First-principles data

| Compound | Space group | Case | Method | Result |
|---|---|---|---|---|
| MgCaCs2Sb2 | P-4m2 | - | PET-MAD-S 1.6 (machine-learned potential) | cell volume per atom 39.8 Å3/atom |
| Sr2BiNbO6 | R-3 | on the lattice of Ba2BiNbO6 | GGA-PBEsol | lowest zone-center optical phonon frequency (negative if imaginary) -77.14 cm^-1; mean electronic dielectric constant ε∞ 5.917; long-wavelength index of refraction (isotropic average) 2.433; birefringence n∥ − n⊥ relative to the optic axis -0.020 |